Calculated properties

Crystal  System  Functional  Bader charge of the Zn atom [e]  Combined Bader charge of the ligands [e]  Outward displacement of the Zn atom [angstrom]  d_min(Zn–surface) [angstrom]  Number of bonds anchoring the zinc atom to the surface that remain
ZnF2(110)  top Zn atom (originally bonded to 5 F) carrying 1 PEt3, 1.65 nm² cell  r²SCAN+rVV10  1.33  0.38  0.29  2.09  5